First-principles data

compound; space group; case; method; remark; result
4H-SiC; -; C–Sc defect pair (C_i–Sc_Si), 4H polytype, charge -2, Cs symmetry, local vibrational mode: the highest of 3, mainly a stretch of C-C; r²SCAN; -; "harmonic wavenumber 1498 cm-1; harmonic wavenumber (¹³C in place of ¹²C at the defect's C) 1470 cm-1; harmonic wavenumber (¹³C in place of ¹²C at a C 1.38 Å from the defect's C) 1470 cm-1"
α-Al2O3; R-3c; Fe on Al's site, charge +1, spin 1, about C1 symmetry, nucleus: O with 3 Al at 1.89 to 2.01 Å and 1 Fe at 1.91 Å, 1.91 Å from the atom with the most spin; HSE06; -; "principal ¹⁷O hyperfine value (smallest in size) -3.21 MHz; principal ¹⁷O hyperfine value (middle in size) -4.28 MHz; principal ¹⁷O hyperfine value (largest in size) 6.60 MHz; core-polarization part of the isotropic ¹⁷O hyperfine coupling -1.40 MHz"
O-vacancy defect near the interface of an amorphous HfO2 film on amorphous InGa3Zn2O8; -; 1.7 Å into the amorphous InGa3Zn2O8 from interface 2, at a site bonded to 2 Ga + 1 In + 1 Zn; HSE06; one site in one model; "net spin moment (charge state +1) 1 μB; shortest distance across the vacancy, Ga-In (charge state +1) 3.20 Å; largest Hirshfeld spin of one atom, on In (charge state +1) 0.33 μB"
Mo(CO)6* + O* → Mo(CO)5* + CO2* on Mo(110); -; -; r²SCAN+rVV10//rev-vdW-DF2; "the same calculation in rev-vdW-DF2 missed its lab check; a lower path, on which other bonds change too, may exist"; activation barrier from the separately adsorbed reactants 1.87 eV
W impurity at the (20-21) symmetric tilt boundary with [1-210] tilt axis in hexagonal close-packed Ru; -; one solute atom per 0.72 nm²; r²SCAN; this method missed its lab check; segregation energy from a substitutional site in bulk Ru (negative if bound) (most stable site) -0.20 eV
intermediate formed when H2 oxidatively adds to PtCl2(CO) in the gas phase to afford PtH2Cl2(CO); -; singlet, with both the old and the new bonds; PW6B95-D3(BJ)//ωB97X-D3(BJ); not checked against measurements; enthalpy at 298 K relative to the separated reactants -56.9 kJ/mol
SiH4 on GaN(0001) covered by Cl at three-quarters of a monolayer, counted per top Ga atom; -; coverage 0.95 per nm², intact; r²SCAN+rVV10; "not checked against measurements; the slab has an unscreened polarization field"; adsorption energy (negative if bound) -0.15 eV
splitting of chemisorbed CH3CHCH2 into adsorbed CH3CHCH and a hydrogen adatom on Al-terminated Al3Ti(110); -; -; r²SCAN+rVV10//rev-vdW-DF2; not checked against measurements; reaction energy (each species adsorbed separately) 0.01 eV
gaseous TeOBr; -; name: bromooxotellurium; PBE0-D3(BJ)//ωB97X-D3(BJ); not checked against measurements; "vertical ionization energy 9.11 eV; adiabatic ionization energy 9.07 eV; vertical electron affinity 1.94 eV"
a-InGaZnO4 (cooling rate 270 K/ps); -; "Ga atom (bonded to 4 O; 2.48 Å from the defect) at an O vacancy (charge +2; the missing O was bonded to 1 In, 1 Ga and 1 Zn; nearest metals Zn at 2.0 Å, In at 2.3 Å, Ga at 2.5 Å, Zn at 3.1 Å and In at 3.3 Å)"; LAK on r²SCAN geometries; "such values missed their lab check; a learned potential made the glass"; quadrupole coupling C_Q of ⁷¹Ga -22.0 MHz
pristine RuAl(110); -; "Ru atom (in C14H17Ru; bonded to 8 C, and to 2 Al and Ru of the surface) of reacted Ru(EtCp)2 (split into C14H17Ru (on Al and Ru) and H (on Ru)), coverage 1.00 per nm²"; r²SCAN on r²SCAN+rVV10 geometries; other products may be lower; "Bader charge of Ru (ground state) 0.15 e; Bader charge of Ru (with the core hole, counting its charge) -0.09 e; adsorbate's gain of Bader electrons with the core hole (which overstates the charge transfer) 0.91"
amorphous indium gallium zinc oxide with an atomic ratio of In:Ga:Zn = 3:1:1; -; Zn atom (bonded to 4 O at 1.92 to 2.03 Å), defect-free, quenched sample 3; r²SCAN; "such values missed their lab check; a learned potential made the glass; the sign means little, as η is near 1"; "quadrupole coupling C_Q of ⁶⁷Zn -11.7 MHz; field-gradient asymmetry η 0.96"
fcc Cu(001) / Ni-terminated CsCl-type NiAl(001) junction; -; listed from the bottom up, matched at 5:4 surface cells, strained by up to 0.7%, each crystal's close-packed rows turned from the last one's by 27°; RPBE; "the same calculation in r2SCAN missed its lab check; an idealized interface"; work of adhesion (between the lower Cu and the upper NiAl) 2.15 J/m²
Mo(O2CH) + rearranged O2CH⁺ + 2e⁻ channel in the electron ionization of gas-phase Mo(O2CH)2; -; -; ωB97M-V//ωB97X-D3(BJ); not checked against measurements; thermochemical threshold energy at 0 K 12.94 eV
C; Fd-3m; NV center (V_C–N_C), charge -2, spin 1/2, about Cs symmetry, nucleus: C with 4 C at 1.53 to 1.55 Å, 2.45 Å from the atom with the most spin, mean of 2 alike, the higher in isotropic coupling's size of 2 such; HSE06; -; "isotropic ¹³C hyperfine coupling a 21.2 MHz; axial ¹³C hyperfine coupling b (A∥ = a + 2b) 2.53 MHz; net spin on the atom (in its Voronoi cell) 0.020 electrons; net s spin on the atom (in its PAW sphere) 0.003 electrons; net p spin on the atom (in its PAW sphere) 0.013 electrons"
periodic stack of TiO2 and ZrO2 (001) layers sharing one rutile lattice; -; 1 and 3 cation planes in turn, stress-free, space group Cmmm, the ideal rutile cell's axes a ≤ b; PBEsol; not checked against measurements; "lattice constant a 4.785 Å; lattice constant b 4.785 Å; lattice constant c 3.171 Å; volume per formula unit 36.31 Å³; largest deviation of a cell angle from 90° 0.1 degrees"
β-Si3N4(0001) surface with 6.0 NH2 and 6.0 NH groups per nm²; -; "surface N atom (bonded to H and Si, and to Si of the adsorbate; donating an H bond to N; level with the adsorbate-free surface's top heavy atom) beside the adsorbed product of the step N-H* + SiH2Cl2 → N-SiH2Cl* + HCl, coverage 0.67 per nm²"; r²SCAN ΔSCF on r²SCAN+rVV10 geometries; "its lab check passed, but had no case like this; the product may have lower forms"; "core-level N 1s binding energy (from the vacuum level of the adsorbate-free surface, calibrated to one measured line) 401.65 eV; core-level N 1s binding-energy shift (relative to the substrate's own line) 1.23 eV; initial-state part of the N 1s shift (relative to the substrate's own line) 0.77 eV; final-state (screening) part of the N 1s shift (relative to the substrate's own line) 0.46 eV"
otherwise H-covered Si(001)-2×1; -; reaction AsH2C(CH3)3(g) → AsHC(CH3)3* + H* (dissociative adsorption) at the two atoms of one dimer (bare Si and bare Si), 2.36 nm² cell; r²SCAN+rVV10; this method missed its lab check on barriers; "activation barrier (from the adsorbed state) 0.43 eV; transition-state energy (relative to the separated reactants) -0.85 eV; reverse barrier 1.90 eV"
methylated amorphous SiO2 (a model of SiOCH), with 2.8 Si-CH3 and 1.4 OH per nm², carrying the product of C-H* + RuO4 → C-(RuO4·H)*; -; H2 adsorbed, 1.45 nm² cell; r²SCAN+rVV10; "one patch of a glass that a learned potential made; the slab may have a lower form"; "change in the cell's dipole moment on adsorption (positive if its positive end points outward) -0.01 e Å; zero-point correction to the adsorption energy 0.06 eV; harmonic entropy of adsorption (250 °C, 1 bar) -80 J/(mol K)"
orthorhombic Ta3N5; -; Ru at the Ta position, on the 8f site with 6 N neighbours at a mean 2.09 Å, with chemical potentials relative to the elements of 0 eV for Ru and -1.68 eV for Ta; r²SCAN with HSE06 band edges; not checked against measurements; "formation energy with Fermi level at valence band top (charge -3) 9.48 eV; formation energy with Fermi level in mid gap 4.35 eV"
P in place of one Rh atom 0.8 Å below the Si-terminated MnP-type RhSi(011) surface; -; axes b < a < c, P relaxes off the site; BEEF-vdW on rescaled rev-vdW-DF2 geometries; "the same calculation in rev-vdW-DF2 missed its lab check on pure metals; metastable, as the impurity lies lower away from the site; reference state: a whole plane shifted sideways, so it may depend on the slab's size"; segregation energy (from the like site 3.3 Å deep, negative if this site is favored) -1.08 eV
bare Cu(111); -; "reaction RuO4 → RuO3* + O* at a full inhibitor layer of butylamine (bound by BuNH2 → C4H10N* + ½ H2; 6.1 per nm²), less one molecule per cell,, 1.48 nm² cell"; rev-vdW-DF2//r²SCAN+rVV10; "not checked against measurements; from a constrained structure, not a true saddle"; "transition-state energy (relative to the separated reactants) -1.95 eV; activation barrier (from the adsorbed state) 0.67 eV; shift of the transition-state energy by the inhibitor (inhibited less uninhibited surface, each at its best site) -0.15 eV"
the aqueous cleavage of the Si-H bond of Si(SiH3)3-H (a cluster model of silicon) by HF2⁻; -; 3 further explicit waters, etchant at 1 mol/L, associative path; ωB97M-V/SMD//B3LYP-D4; this method missed its lab check; "electronic energy of the reactant complex relative to the separated reactants -22.5 kJ/mol; electronic energy of the first transition state relative to the separated reactants (Si-F forms and 2 H transfers) 14.5 kJ/mol; electronic energy of the intermediate relative to the separated reactants (adduct) 6.6 kJ/mol; electronic energy of the second transition state relative to the separated reactants (Si-H breaks and H transfer) 43.9 kJ/mol; electronic energy of the product complex relative to the separated reactants -71.6 kJ/mol"
single Ga atom on freestanding 1H-phase WS2 monolayer with two S vacancies on opposite faces at nearest sites; -; -; RPBE on r²SCAN+rVV10 geometries; the same calculation in r2SCAN+rVV10 missed its lab check; "binding energy (at its deepest site, against the free atom, positive if bound) 1.55 eV; energy relative to the free atom (at the transition state for passing through) 2.59 eV; energy relative to an adatom on the pristine sheet (at its deepest site) -1.25 eV; energy relative to an adatom on the pristine sheet (at the transition state for passing through) 2.89 eV"
HfCp2Me2 adsorbed on amorphous HfO2 with 6.7 OH per nm²; -; coverage 0.84 per nm², intact; r²SCAN+rVV10; one small patch, and a learned potential made the glass; "net Bader charge on the adsorbate 0.01 e; vacuum level shift on adsorption 0.10 eV"
amorphous indium gallium zinc oxide with an atomic ratio of In:Ga:Zn = 3:1:2; -; "O atom (neighbours Ga at 1.86 Å (which has 5 O), Zn at 1.96 Å (4 O), In at 2.08 Å (6 O); 2.16 Å from the defect) at an O vacancy (charge +2; the missing O was bonded to 2 In and 1 Ga; nearest metals In at 2.2 Å, In at 2.5 Å, Ga at 3.0 Å, Ga at 3.1 Å and In at 3.3 Å)"; r²SCAN with a full core hole; "such values missed their lab check; a learned potential made the glass; includes a lasting rearrangement of the glass"; "shift of the onset of the O K-edge absorption (relative to the same atom without the defect) -0.46 eV; shift of the centroid of the O K-edge absorption (relative to the same atom without the defect) 0.15 eV"
clean W(110); -; "reaction HfCp(NMe2)3 → C11H22HfN3* + H* (by C-H scission; HfCp(NMe2)3 = (cyclopentadienyl)tris(dimethylamido)hafnium) at a full inhibitor layer of isopropanol (bound by iPrOH → C3H7O* + ½ H2; 4.0 per nm²), 1.48 nm² cell"; optB88-vdW//r²SCAN+rVV10; not checked against measurements; reaction energy (from the separated reactants to the adsorbed products) 0.76 eV
gas-phase negative ion formation via e⁻ + WF5(NCO) → WF4(NCO) + F⁻; -; -; B2GP-PLYP-D3(BJ)//ωB97X-D3(BJ); not checked against measurements; thermochemical threshold energy at 0 K 1.52 eV
a free-standing (10-10) film of 6 cation layers cut from wurtzite (P63mc) ZnO; -; 2×1 cell, with 1 H2O taken up on each face per 34 Å² cell; one-shot HSE06 on r²SCAN+rVV10 orbitals and geometries; not checked against measurements; energy relative to the bulk wurtzite (P63mc) phase and free H2O at 0 K 79.0 meV per cation
gaseous Si(OH)(OEt)2; -; name: diethoxo(hydroxo)silicon; ωB97M-V without VV10//ωB97X-D3(BJ); -; dipole moment 0.82 D
an adlayer of PF3 on Al-terminated NiAl(100); -; 1.0 nm² cell; rev-vdW-DF2; -; "work function (1.0 per nm²) 4.59 eV; mean Bader charge per adsorbate (1.0 per nm²) -1.85 e; work function (2.0 per nm²) 4.87 eV; mean Bader charge per adsorbate (2.0 per nm²) -1.83 e; work function (3.0 per nm²) 5.16 eV; mean Bader charge per adsorbate (3.0 per nm²) -1.79 e"
tetragonal (P42/nmc) Hf0.5Zr0.5O2 co-doped with 3.12 at.% La and 3.12 at.% Ta (cation basis); -; stress-free, one quasi-random Hf15Zr15LaTaO64 cell; r²SCAN; "not checked against measurements; the tetragonal cell has distorted in this method"; "shortest edge of the pseudocubic cell 5.099 Å; middle edge of the pseudocubic cell 5.115 Å; longest edge of the pseudocubic cell 5.282 Å"